First-principles data

formula; space group; functional; result
Ni2IrPt5; Pbam; r2SCAN; calculated VBM–CBM gap 0.00 eV
CaYCuTe2S; Cmcm; r2SCAN; "principal EFG component V_zz at the S site 5.56 ×10²¹ V/m²; EFG asymmetry (S) 0.55; magnitude of the S quadrupole coupling constant 9.34 MHz; S NQR frequency ν_NQR (highest line) 4.90 MHz"
ScTaS4; C2/m; HSE06; "calculated lowest direct bandgap 0.65 eV; calculated E_gap with SO coupling 0.61 eV; calculated direct band gap with SOC 0.61 eV"
BiAl(PO4)2; C2/m; HSE06; "calculated lowest direct bandgap 5.43 eV; calculated E_gap with SO coupling 4.35 eV; calculated direct band gap with SOC 4.50 eV"
K4BiPu3S8; R-3m; r2SCAN+rVV10; "electron occupation of the 3p subshell per potassium atom 6.0; K 3p-band center vs. VBM (occupied states) -14.13 eV; electron occupation of the 6s subshell per bismuth atom 1.9; Bi 6s-band center vs. VBM (occupied states) -10.44 eV; electron occupation of the 6p subshell per bismuth atom 2.1; electron occupation of the 6d subshell per plutonium atom 2.0"
BaRhIn; P2_1/c; r2SCAN; density of states at the Fermi level 0.50 per eV per atom
CaFeF6; P-1; r2SCAN+U shifted to the HSE06 gap; "calculated absorption threshold measured from the band-gap energy 0.10 eV; direct absorption onset at α = 10 μm⁻¹ 3.79 eV; α_dir(589 nm) 0.00 per μm; limiting efficiency of a 0.5-micrometre-thick solar cell based on the direct absorption spectrum 7.0 %"
Cs6AuH3F2; C2/m; r2SCAN+rVV10; V/N 31.6 A^3/atom